Calculated properties

CH$_3$CH$_2$OH* + F* → CH$_3$CH$_2$O* + HF* on Rh(111) (9.9 F/nm² precoverage), slab cell with a surface area of 1.01 nm²
functional: optB88-vdW//rev-vdW-DF2
remark: the same calculation in rev-vdW-DF2 missed its lab check on clean surfaces' barriers
E$_a$ relative to separately adsorbed reactants: 0.67 eV

surface reaction CHCCHCHCCH$_2$C(ads) + O(ads) → CCH$_2$CCHCHCC(ads) + OH(ads) on Ir(100)
functional: optB88-vdW//rev-vdW-DF2
remark: the same calculation in rev-vdW-DF2 missed its lab check
E$_a$ relative to separately adsorbed reactants: 1.45 eV